Computed values

With r2SCAN+rVV10, we obtain for the band of the wag of AsH2 bonded to Si (one mode per cell) at the reacting site after the step AsH3(g) → AsH2* + H* (at the two atoms of one dimer (bare Si and bare Ge)) on clean, 2×1-reconstructed (001) face of silicon (cell area 2.4 nm²) (remark: not checked against measurements; the product may have lower forms) a per-cell infrared absorption intensity for light polarized normal to the surface of 4.9 km/mol. Calculations on the band of the O-H stretch of weakly hydrogen-bonded OH bonded to Si (one mode per cell) at the reacting site before the step Ge-O-H* + Hf(NMe2)4 → Ge-O-Hf(NMe2)3* + HNMe2 (earlier: GeCl4 binds at O-H and loses Cl as HCl, then H2O replaces the grafted group's Cl with OH, releasing HCl (three times)) on α-cristobalite SiO2(101) with 4.9 single silanols per nm² (1.6 nm² cell) with GGA-PBEsol (remark: not checked against measurements) yield a per-cell infrared absorption intensity for light polarized normal to the surface of 2.5 km/mol. Calculations on the band of the symmetric C-H stretch of CH3 bonded to Al (one mode per cell) at the reacting site after the step AlMe2* → AlMe* + Me* (earlier: AlMe3 monomer dissociates at its bond to Me) on bare amorphous InGaZnO4 (1.2 nm² cell) with rev-vdW-DF2 (remark: not checked against measurements; one small patch, and a learned potential made the glass; the product may have lower forms) yield a per-cell infrared absorption intensity for light polarized normal to the surface of 0.7 km/mol. With r2SCAN+rVV10, we obtain for the band of the antisymmetric deformation of CH3 bonded to three Mo (the higher in wavenumber of 2 such; one mode per cell) at the reacting site after the step GaMe3 → GaMe2* + Me* on bare Mo(110) (1.1 nm² cell) (remark: not checked against measurements; the product may have lower forms) a per-cell infrared absorption intensity for light polarized normal to the surface of 0.0 km/mol. Calculations on the band of the antisymmetric Si-N stretch of N bonded to three Si (mixed with the skeletal bend at Si bonded to four N and Si; one mode per cell) at the reacting site after the step N-H* + SiMe3(NMe2) → N-SiMe3* + HNMe2 on amorphous Si3N4 surface terminated with 4.3 NH2 and 4.3 NH groups per nm² (cell area 1.2 nm²) with GGA-PBEsol (remark: not checked against measurements; one small patch, and a learned potential made the glass; the product may have lower forms; rough, from few k-points) yield an integrated IR absorption intensity per cell, summed over both in-plane polarisations of 57 km/mol. Calculations on the band of the Ru-F stretch of F bonded to Ru and W (mixed with the Ru-W stretch of W bonded to four F and three Ru; one mode per cell) at the reacting site before the step WF4* → WF3* + F* (earlier: WF6 dissociates at its bond to F, then the fragment gives F to the face) on clean (0001) surface of ruthenium (cell area 1.0 nm²) with rev-vdW-DF2 (remark: not checked against measurements) yield a per-cell infrared absorption intensity for light polarized normal to the surface of 6.6 km/mol. Calculations on the band of the umbrella of CH3 bonded to C (one mode per cell) at the reacting site after the step O-H* + Si(nPr)Cl3 → O-Si(nPr)Cl2* + HCl on hydroxylated m-HfO2(-111) with 2.3 terminal and 2.3 bridging OH groups per nm² (cell area 1.3 nm²) with rev-vdW-DF2 (remark: not checked against measurements; the product may have lower forms) yield a per-cell infrared absorption intensity for light polarized normal to the surface of 0.8 km/mol.